Formula  Symmetry  Functional  Result
monoclinic ordered AgGaS1.5Te0.5  No. 5  OFR2  average volume per atom 23.0 Å³ per atom
tetragonal Ba2InO3Br  No. 129  DFT (r2SCAN)  ε_s 19.7